formula & symmetry & case & method & remark & result \\
\hline
vacancy-compensated Lu-doped Pca2₁ Hf$_{0.5}$Zr$_{0.5}$O$_2$, Lu on 18.8% of cation sites and vacancies on 4.69% of O sites & - & stress-free, one quasi-random Hf13Zr13Lu6O61 cell & HSE06 on r²SCAN+rVV10 geometries & not checked against measurements; the polar phase is strongly distorted & calculated E$_{gap}$ (counting any defect levels) 4.86 eV \\
amorphous InGaZnO$_4$ generated with a cooling rate of 270 K/ps & - & O atom (bonded to 2 In, 1 Ga and 1 Zn at 1.85 to 2.57 Å), defect-free, quenched sample 6 & HSE06 on r²SCAN geometries & such values missed their lab check; a learned potential made the glass & nuclear quadrupole coupling constant C_Q of ¹⁷O 2.16 MHz \\
(2×2)-O/Ru(0001) with 1/4 ML of O at hcp sites & - & reaction BuSH → SBu* + H* (by S-H scission, on the surface's metal atoms; BuSH = butanethiol), 1.01 nm² cell, gas at 10 Pa & transition-state theory on r²SCAN+rVV10 & this method missed its lab check on sticking probabilities; with estimated vibrations & base-10 logarithm of the per-site net rate in s⁻¹ at 150 °C, assuming no competing reactions 4.4; base-10 logarithm of the per-site net rate in s⁻¹ at 250 °C, assuming no competing reactions 4.4; base-10 logarithm of the per-site net rate in s⁻¹ at 350 °C, assuming no competing reactions 4.3; base-10 logarithm of the per-site net rate in s⁻¹ at 450 °C, assuming no competing reactions 4.3 \\
gaseous HfBr(NMe2)2 & - & name: bromobis(dimethylamido)hafnium & ωB97M-V without VV10//ωB97X-D3(BJ) & - & total dipole moment 3.16 D \\
sinoite (disilicon dinitride oxide) & - & Vac$_\text{Si}$-H$_\text{i}$ complex, charge -2, spin 1/2, about C1 symmetry, nucleus: N with 3 Si at 1.72 to 1.75 Å, 2.65 Å from the atom with the most spin & DD-PBE0 on HSE06 geometries & - & a$_{iso}$(¹⁴N) 9.41 MHz; axial part b of the ¹⁴N hyperfine interaction (A∥ = a$_{iso}$ + 2b) 4.27 MHz; ¹⁴N nuclear quadrupole coupling constant -1.96 MHz; net unpaired spin inside the atomic Voronoi polyhedron 0.073 electrons \\
gas-phase dissociation GeMeI3 → GeI3 + CH3 & - & - & r²SCAN-D4//ωB97X-D3(BJ) & not checked against measurements & dissociation energy at 0 K 2.65 eV \\
an extra Mo atom in amorphous Ta2O5 & - & charge +5, mean over cells & DD-PBE0 on r²SCAN geometries & not checked against measurements; a learned potential made the glass; a saddle is unconfirmed; a lower path may be missing & activation barrier for moving 10 Å from the ground-state site 4.04 eV \\
gas-phase ion-pair formation e⁻ + PO(OMe) → P(OMe)⁺ + O⁻ + e⁻ & - & - & B2GP-PLYP-D3(BJ)//ωB97X-D3(BJ) & not checked against measurements & thermodynamic threshold energy at 0 K 13.53 eV \\
TiSi$_2$ (titanium disilicide) & No. 70 & isolated 1.7 nm thick (001) slab, with a the shortest axis and c the longest, 8 atomic layers, with 5.1 F atoms/nm² adsorbed in an ordered layer on the top face, 300 K, current along [100] & RPBE on rescaled r²SCAN geometries & not checked against measurements & width-normalized ballistic conductance at ΔE$_F$ = -0.2 eV 12.1 G₀/nm; width-normalized ballistic conductance at ΔE$_F$ = -0.1 eV 10.7 G₀/nm; width-normalized ballistic conductance at ΔE$_F$ = +0.1 eV 10.2 G₀/nm; width-normalized ballistic conductance at ΔE$_F$ = +0.2 eV 10.9 G₀/nm \\
Pd$_3$La$_7$ & No. 186 & r2SCAN structure & PBEsol & - & average Fermi velocity 1.90 ×10⁵ m/s \\
InPd$_2$ & No. 62 & r2SCAN structure, axes b < a < c & r²SCAN + Boltzmann transport with a constant relaxation time & this method missed its lab check on Hall coefficients for a constant mean free path; the mean Hall coefficient's sign depends on the scattering that is assumed; so anisotropic that a polycrystal's value can lie far from the mean & low-field ordinary Hall constant at 295 K for a field applied along the a direction (positive if hole-like) 0.698 ×10⁻¹⁰ m³/C; ordinary Hall coefficient R$_0$ at 295 K in a weak field parallel to b (negative for electron-like carriers) -1.66 ×10⁻¹⁰ m³/C; ordinary weak-field Hall coefficient at 295 K with the field along the c axis (negative for electron-like carriers) 1.38 ×10⁻¹⁰ m³/C; direction-averaged ordinary low-field Hall coefficient R$_H$ at 295 K (negative for electrons) 0.139 ×10⁻¹⁰ m³/C \\
dissociation of AlI$_3$ into AlI$_2$ and I in the gas phase & - & - & PBE0-D3(BJ)//ωB97X-D3(BJ) & not checked against measurements & dissociation energy at 0 K 3.28 eV \\
clean Cu(111) & - & (dimethylamino)dimethyl(3,3,3-trifluoropropyl)silane adsorbed, 0.88 nm² cell & transition-state theory on rev-vdW-DF2//r²SCAN+rVV10 & this method missed its lab check on desorption; crowded by its periodic images & Arrhenius parameter E$_a$ of molecular desorption at 250 °C 0.71 eV; common logarithm of k$_{des}$ in s⁻¹ for the molecularly adsorbed species leaving intact at 150 °C 10.7; common logarithm of k$_{des}$ in s⁻¹ for the molecularly adsorbed species leaving intact at 250 °C 12.4 \\
diamond cubic silicon & No. 227 & N$_\text{Si}$-Vac$_\text{Si}$ complex, net spin 0 μB at charge +1 and 1 μB at charge 0 & HISS & such values missed their lab check & vertical photoluminescence energy for electron capture at charge +1 0.94 eV; vertical electron photoionization energy of the defect in charge state 0 1.29 eV; vertical emission energy for recombination of a valence band hole with the defect in charge state 0 0.13 eV; vertical photoionisation energy for hole release from charge state +1 0.48 eV \\
wurtzite aluminum nitride & - & Br$_\text{N}$ defect, charge +2 & HSE06 & - & d_Br–Al (3 nearest Al) 2.33 Å; Br–Al stretching force constant for the 3 nearest Al neighbors 7.4 eV/Å²; Br–Al distance (4th nearest Al atom) 2.49 Å; Br–Al stretching force constant for the 4th nearest Al atom 3.1 eV/Å² \\
γ-indium monoselenide & - & P$_\text{i}$ defect & r²SCAN+rVV10 & - & d$_{min}$(P–Se), q = +1 2.33 Å; d$_{min}$(P–In), q = 0 2.47 Å; d$_{min}$(P–In), q = -1 2.45 Å \\
elementary step TiCl$_4$(ads) + Al(ads) → TiCl$_3$(ads) + AlCl(ads) on the Al-terminated (110) surface of Al$_3$Ti & - & - & rev-vdW-DF2 & this method missed its lab check & E$_a$ relative to separately adsorbed reactants 0.75 eV \\
silanol-terminated alpha-quartz SiO$_2$(0001) (9.7 OH nm⁻², all geminal) & - & ordered monolayer of the aminosilane C8H21NSi (O-H* + R-SiMe2(NMe2) → O-SiMe2R* + HNMe2, R = butyl) & r²SCAN+rVV10 on rev-vdW-DF2 geometries & this kind of calculation missed its lab check & energetically most favorable coverage on a per-molecule basis (out of 1.95, 2.44 and 3.25) 1.95 molecules/nm² \\
gaseous RhMeCl⁺ & - & triplet, cation of: chloro(methyl)rhodium & PBE0-D3(BJ)//ωB97X-D3(BJ) & the singlet is spin-contaminated, so the true gap is probably about twice this & S–T gap E$_{singlet}$ − E$_{triplet}$ (without ZPVE) 0.27 eV \\
isolated neutral S–S diatomic system & - & lowest electronic state found, the interaction energy over the bare nuclei's repulsion & scalar-relativistic r²SCAN & not checked against measurements & φ(r = 1.6 Å) -0.00111; φ(r = 1.8 Å) -0.00227 \\
Hf(OtBu)4 adsorbed on TiN(111), with a full layer of NH in the places of the next N & - & coverage 0.68 per nm², intact & r²SCAN+rVV10 & an idealized termination & net QTAIM charge of the adsorbate -0.01 e; Δφ upon adsorption -0.28 eV \\
Hf(MeCp)2Me(OMe) adsorbed on Mo(110), with half a layer of O in threefold hollows (2×1) & - & coverage 0.55 per nm², reacted: split into HfC13H17O (on Mo and O) and CH3 (on Mo), 1 Hf-C bond opened & vdW-DF2 & not checked against measurements; other products may be lower & adsorption energy with surface reaction, referenced to the gas-phase molecule (exothermic negative) -1.54 eV \\
Si$_3$N$_4$ (silicon nitride) & No. 176 & β-Si3N4-type structure, in shear on (01-10) along [0001], other stresses relaxed & HSE06 on r²SCAN geometries & on a coarse k-mesh that may miss the band edges & E$_g$ at σ$_{max}$(r2SCAN) 4.84 eV \\
Ca + Ga system (two neutral atoms in free space) & - & lowest electronic state found, relative to the separate atoms & scalar-relativistic CCSD(T) & not checked against measurements & potential energy of interaction with the atoms 1.8 Å apart 5.993 eV; potential energy of interaction with the atoms 2 Å apart 3.077 eV; potential energy of interaction with the atoms 2.2 Å apart 1.488 eV; potential energy of interaction with the atoms 2.4 Å apart 0.692 eV; potential energy of interaction with the atoms 2.6 Å apart 0.136 eV \\
gaseous C3F6 & - & name: hexafluoropropene & r²SCAN-D4//ωB97X-D3(BJ) & - & IP_ad 10.08 eV \\
the gas-phase dissociation PdCp(OH)⁺ → PdCp + OH⁺ & - & - & ωB97M-V//ωB97X-D3(BJ) & not checked against measurements; a structure keeps a stray imaginary mode & energy of dissociation at 0 K 8.04 eV \\
the gas-phase dissociation AlMe2(CF3) → AlMe(CF3) + CH3 & - & - & PBE0-D3(BJ)//ωB97X-D3(BJ) & not checked against measurements & dissociation energy at 0 K 3.42 eV \\
cubic diamond (carbon) & - & Co diffusing interstitially, path: the lowest for long-range travel, charge 0 & HSE06 & a rival form or path lies close; the same calculation in r2SCAN missed its lab check & volume of migration, defined as +∂E$_m$/∂p -0.7 Å3; strain derivative of the migration barrier for biaxial strain in the (001) plane (tensile positive), minimum over orientations 7 meV/%; rate of change of the diffusion barrier with equibiaxial tensile strain in the (001) plane, highest value over orientations 63 meV/%; smallest signed change in migration barrier per unit tensile strain over all orientations, uniaxial stress along [110] -239 meV/%; upper limit over orientations of the slope of hopping barrier versus tensile strain, uniaxial loading along [110] 246 meV/% \\
amorphous SiO$_2$ with one OH group per six Si atoms (Si$_{36}$O$_{75}$H$_6$ model) & - & one H2O molecule & r²SCAN+rVV10 & not checked against measurements; the glass is a bond-switching model; in some cells a lower path may be missing & median permeation activation energy E$_P$ (5 cells, maximum along the most favorable pathway through the glass, measured from the free gas) 0.10 eV; E$_{top}$ − E$_{gas}$ for permeation, ZPE included (highest point of the easiest path through the glass above the free-gas level, 5-cell median) 0.21 eV; median percolation barrier for diffusion through 5 glass cells, each measured from its deepest site 0.87 eV; ZPE-corrected E$_a$ for diffusion (energy maximum on the lowest-barrier route through the amorphous solid, relative to the deepest site, median of 5 cells) 0.85 eV \\
O + Cs system (two neutral atoms in free space) & - & lowest electronic state found, the interaction energy over the bare nuclei's repulsion & scalar-relativistic r²SCAN & not checked against measurements & φ(r = 1.1 Å) 0.00718; φ(r = 1.2 Å) 0.00446; φ(r = 1.3 Å) 0.00263; φ(r = 1.4 Å) 0.00142; φ(r = 1.5 Å) 0.000615; φ(r = 1.6 Å) 7.16e-05 \\
bare Cu2O(111) & - & ordered monolayer of the carboxylic acid C19H38O2 (R-COOH → RCOO* + H*, R = octadecyl, H* on a surface anion) & rev-vdW-DF2 & not checked against measurements; a non-stoichiometric surface may be more stable; a small difference, which magnifies errors; at one density or more, not every molecule is bonded to the surface; at one density or more, protons moved, so the layer isn't quite the equation's product; at one density or more, includes a rearrangement of the surface & reaction energy per additional molecule as coverage goes from 3.23 to 4.84 nm⁻² (negative if favourable) -2.5 eV \\
NbSi$_2$ (niobium disilicide) & No. 180 & Nb randomly substituted for Si, 3.2 per 100 lattice sites, or 5% of the Si sites & PBEsol & - & shortest Nb–Nb distance 2.70 Å; smallest separation between any niobium atom and its nearest silicon neighbour 2.55 Å; shortest Si–Si distance 2.48 Å \\